DFT results

MnAu2Zn in Fm-3m, (110) surface, 8.9 Å film by optPBE-vdW → N(E) within ~0.2 eV of E_F 0.514 states/eV per atom, maximum spin magnetic moment on a single atom 4.031 μB
Ti4Si2CdSb5 in Amm2, #38, middle one of the dopant pairs by DFT (LDA) → N(E) within ~0.4 eV of E_F 0.589 states/eV per atom
YNiSiN, thin (100)-oriented layer, around 7 Å in thickness, indices relative to the ordered structure's axes, outermost Ni exchanged for Cu by DFT-HSE06 → computed electronic band gap 0.00 eV
Ba3NiO4 in R-3c, #167, Al incorporated on the Ni sublattice (Al_Ni), 1 in every 4 substituted by AK13 → total magnetic moment per cell 4.995 μB, maximum spin magnetic moment on a single atom 1.314 μB
CeCoSb2 (100) surface in P4/nmm, #129, thickness t = 4.3 Å by DFT-PBEsol → mean nearest-neighbour distance 2.414 Å, slab thickness d between the centres of the outermost atoms 3.448 Å, minimum atomic pair distance r_min 2.106 Å
NaO3 (010) surface in Imm2, #44, thickness t = 8.1 Å by DFT-r2SCAN → computed electronic band gap 0.00 eV
NdNiSb2 in P4/nmm, #129 by PBEsol+SOC → N(E) within ~0.2 eV of E_F 2.151 states/eV per atom, maximum spin magnetic moment on a single atom 2.993 μB, max. abs. orbital moment on a single atom 2.875 μB
ZrO2 in Pnma, #62 by DFT-HSE06 → strong-absorption onset (α = 10 μm⁻¹) 6.412 eV, R(589 nm) 10.18 %, index of refraction at 589 nm 1.937, k (589 nm) 0.000, index of refraction at 193 nm 2.782, k (193 nm) 0.151; vs lab value: ZrO2 (cubic, Fm-3m): refractive index 2.15 (single crystal, at 589 nm)